amorphous indium gallium zinc oxide with an atomic ratio of In:Ga:Zn = 5:1:6, In atom (with a share of the trapped electrons; neighbours O at 2.15, 2.17, 2.18, 2.22 and 2.29 Å; nearest metal In at 2.94 Å; 1.89 Å from the defect) at an O vacancy with one H 2.5 Å away (charge -1; as H on metal; the missing O was bonded to 2 In and 2 Zn; the metals nearest to the vacant site are In at 1.6 Å, In at 1.9 Å, In at 2.5 Å, Zn at 2.5 Å and Zn at 2.8 Å)
functional: HSE06 on r²SCAN geometries
remark: such values missed their lab check, which had only other elements; a learned potential made the glass; it may ionize in a larger cell; metals trap two of the electrons, and in HSE06 such forms are almost never as stable as charge +1; includes a lasting rearrangement of the glass
C_Q (e²qQ/h) of ¹¹⁵In: 94 MHz
quadrupolar asymmetry parameter η_Q: 0.66

the aqueous cleavage of the Si-O bond of SiF3-OSiH3 (a cluster model of SiO2) by HF2⁻, 2 further explicit waters, etchant at 1 mol/L, associative path
functional: LC-ωPBE-D3(BJ)/SMD//B3LYP-D4
remark: this method missed its lab check; rough, as its top isn't a saddle
overall free-energy barrier ΔG‡ (25 °C, largest climb from the reactants or any earlier minimum): 30.8 kJ/mol
base-10 logarithm of the per-bond Eyring rate in s⁻¹ at 25 °C and an etchant concentration of 1 mol L⁻¹: 7.4

NH2/NH-terminated β-Si3N4(0001) (6.0 and 6.0 nm⁻², respectively), reaction N-H* + InCp → N-In* + CpH (first ligand exchange), calculated in a cell of 1.50 square nanometers
functional: r²SCAN+rVV10
highest occupied orbital energy E_HOMO of the unreacted slab (vacuum level at zero): -4.24 eV
slab ε_LUMO referenced to the vacuum level (before reaction): -0.54 eV
E_HOMO − E_vac of the slab after the reaction step with any gaseous product removed: -4.51 eV
position of the reacted slab's lowest empty electronic state relative to E_vac after release of any product gas: -1.41 eV

amorphous In-Ga oxide (In:Ga = 1:2), O atom (bonded to 3 Ga at 1.84 to 1.88 Å), defect-free, quenched sample 4
functional: r²SCAN with semicore states
remark: such values missed their lab check; a learned potential made the glass
¹⁷O C_Q: 5.75 MHz

GaSb (F-43m) with 6.25% of the Sb atoms replaced by S (1.1×10²¹ cm⁻³), ordered neutral dopants, r2SCAN+rVV10 lattice parameters of the pristine host, spin-orbit coupling neglected
functional: LAK on r²SCAN geometries
remark: the same calculation in HSE06 missed its lab check
optical band gap widening of the undoped host with the same number of electrons in the rigid-band model: 0.619 eV
rigid-band electron optical effective mass of the undoped host at equal carrier density: 0.212 m_e
unscreened plasma frequency ħω_p (rigid-band model of the undoped host, same electron density): 2.68 eV

the second transition state in the aqueous cleavage of the Zr-O bond of Zr(OH)3-OZr(OH)3 (a cluster model of ZrO2) by two HF, 3 further explicit waters, etchant at 1 mol/L, its parts already together, a path on which the metal first binds the new group; at this point: H transfer
functional: B3LYP-D4/C-PCM
remark: the vibrations don't confirm a saddle
Zr–O distance to the leaving group: 2.043 Å

ZnO (wurtzite), Cd content 25% of cation sites, film orientation (0001), biaxial strain 0%, one Zn36Cd12O48 SQS, switching path: uniform, via layered hexagonal
functional: GGA-PBEsol
remark: the same calculation in r2SCAN+rVV10 missed its lab check; real films switch at far lower fields
forward-switching intrinsic E_c, from the steepest gradient of the energy–polarization path: 27.9 MV/cm
intrinsic coercive field from the maximum slope of the switching path, backward: 26.8 MV/cm

4H-silicon carbide [#186], V_Si-Ti_Si pair, Si_h–Si_k site pair, M(q = -2) = 2 μ_B, M(q = -3) = 1 μ_B
functional: r²SCAN
remark: such values missed their lab check
luminescence band width at 0 K for capture of a hole by the defect with charge -3: 0.34 eV

hexagonal ruthenium (Ru) [#194], Pd at an Ru lattice site, (0001)⟨11-20⟩ edge dislocation,, b = 1/3⟨11-20⟩, line direction ⟨1-100⟩, slip plane (0001), one defect per 9.3 Å of dislocation line
functional: r²SCAN on PBEsol geometries
remark: this method missed its lab check in other metals
segregation energy to the dislocation, sign chosen so that positive means attraction: 0.88 eV

monolayer of MoS2, then modified (S replaced by 2 O: 5.7 per nm²), recoil ejection of Mo from the surface, kick along the outward normal to the Mo atom, which has 3 Mo-S and 3 Mo-O bonds to the surface and lies 3.67 Å below the highest atom, 1.40 nm² cell at 0 K
functional: r²SCAN+rVV10 on r²SCAN geometries
remark: not checked against measurements
energy cost of removing a neutral molybdenum atom with all atomic positions fixed: 13.50 eV

CN adsorbed on the Al-terminated NiAl(100) surface
functional: r²SCAN+rVV10//rev-vdW-DF2
remark: the same calculation in rev-vdW-DF2 missed its lab check
E_f [CH4(g)/NH3(g)/H2(g) reference]: 1.74 eV

amorphous Ga2O3, O atom (neighbours Ga at 1.83 Å (which has 4 O), Ga at 1.85 Å (4 O), Ga at 2.01 Å (5 O)), defect-free, quenched sample 8, 1 eV broadening, energy scale calibrated to ZnO's measured peak
functional: r²SCAN with a full core hole
remark: such values missed their lab check; a learned potential made the glass
O K-edge absorption onset at a cross section of 0.25 Mb: 533.06 eV
centroid energy of the O K-edge absorption spectrum between 528 and 548 eV: 538.93 eV
1st peak energy in O K-XANES (of 3 peaks): 534.8 eV
O K-edge absorption peak energy (2nd of 3 peaks): 538.7 eV
E_peak (O K-edge absorption, peak 3 of 3): 541.1 eV

monoclinic hafnium oxide [#14], point defect Fe_i, total spin moment of 2 μB in the 0 charge state and 1 μB in the -1 charge state
functional: HSE06
remark: the host also self-traps holes; such values missed their lab check
luminescence band width at 0 K for capture of a hole by the defect with charge -1: 0.42 eV

Pca2₁ Hf0.5Zr0.5O2 with 6.25% Al on cation sites and 3.12% Cl on anion sites, all stresses relaxed to zero, one SQS model Hf15Zr15Al2O62Cl2, homogeneous (not domain-wall) switching with polar and spacer layers swapped
functional: r²SCAN+rVV10
remark: not checked against measurements
polarisation switching barrier: 39.0 meV per formula unit
energy of the switched state relative to the initial state, with the dopant sites unchanged: 31.8 meV per formula unit
P_s = ΔP/2 along the c axis: 35.6 μC cm⁻²

RuCl4 + CH3 → RuCl3 + CH3Cl (abstraction, gas phase)
functional: ωB97M-V//ωB97X-D3(BJ)
highest-TS Eckart tunneling factor at 100 °C (quartet path): 1
highest-TS Eckart tunneling factor at 200 °C (quartet path): 1
highest-TS Eckart tunneling factor at 300 °C (quartet path): 1
highest-TS Eckart tunneling factor at 400 °C (quartet path): 1

zincblende Si0.5Ge0.5 [#216], point defect Ni_Si, an ordered alloy, charge -2, spin 1, about C3v symmetry, nucleus: Ge with 1 Ni at 2.33 Å and 3 Si at 2.37 Å, 2.33 Å from the atom with the most spin
functional: PBEsol on HSE06 geometries
remark: not a gapped ground state in this method
spin density integrated over the atom's Voronoi cell: 0.090 electrons